Simulation summary

arsenic monosulfide [P2_12_12_1, orthorhombic], substitutional O impurity at the S site (site 1 of 2), site fraction 1/16 by rVV10 -> substitution energy E_sub -1.28 eV
LuCuAs2 [P4/nmm], Au substituting for Cu, 1 in 8 by TM (remark: doubtful: it includes the strain energy of another functional's geometry) -> substitution energy E_sub 0.60 eV
Zr4PtCu [P4/mmm, tetragonal], substitutional Al impurity at the Pt site, site fraction 1/4 by PET-OMat-S (machine-learned potential) -> substitution energy E_sub 1.63 eV
MgSc2Co [P4/mmm], Zr substituting for Sc, 1 in 16 by r2SCAN meta-GGA -> substitution energy E_sub 0.31 eV
Ti2As [P31m], Hf substituting for Ti (11-fold site), 1 in 18 by OFR2 (remark: doubtful: it includes the strain energy of another functional's geometry) -> substitution energy E_sub -0.06 eV
RhPtGe2 [Pmn21], Ag substituting for Rh, 1 in 8 by DFT-LDA (remark: doubtful: it includes the strain energy of another functional's geometry) -> substitution energy E_sub 1.54 eV
In6Se5S [P3m1], P substituting for S, 1 in 4 by r2SCAN+D3(BJ) -> substitution energy E_sub 1.99 eV
ordered Cd0.5Hg0.5S0.25Te0.75 [Pmm2, orthorhombic], substitutional As impurity at the Te site (site 1 of 3), site fraction 1/12 by vdW-DF2 (remark: doubtful: it includes the strain energy of another functional's geometry) -> substitution energy E_sub 1.06 eV
TlSe-type In0.5Ga0.5Se, substitutional Cd impurity at the Ga site, site fraction 1/8 by PET-OMAD-S (machine-learned potential) -> substitution energy E_sub 0.44 eV
MgLaZnIn2 [I-4m2, tetragonal], substitutional Ag impurity at the In site, site fraction 1/10 by DFT (PBEsol) -> substitution energy E_sub 0.31 eV
MgPb2SnSe4 [P-1, triclinic], substitutional Cl impurity at the Se site (next to 1 Mg, 3 Pb and 2 Sn), site fraction 1/16 by PET-OMat-S (machine-learned potential) -> substitution energy E_sub -0.70 eV
9R-BaRuO3 [R-3m], Cd substituting for Ru (site 2 of 2), 1 in 6 by DFT (PBEsol) -> substitution energy E_sub 1.20 eV
NbO [Pm-3m], S substituting for O, 1 in 12 by OFR2 (remark: doubtful: it includes the strain energy of another functional's geometry) -> substitution energy E_sub 4.14 eV
K2SrSnCl6 [R3], Ba substituting for K (site 2 of 2), 1 in 6 by DFT (PBEsol) -> substitution energy E_sub -0.29 eV
MoPd9Ag2 [P4/mmm, tetragonal], substitutional In impurity at the Ag site, site fraction 1/4 by HSE06 hybrid DFT -> substitution energy E_sub -2.27 eV
URuSi [Pnma, orthorhombic], substitutional Lu impurity at the U site, site fraction 1/8 by HSE06 hybrid DFT (remark: doubtful: it includes the strain energy of another functional's geometry) -> substitution energy E_sub -4.82 eV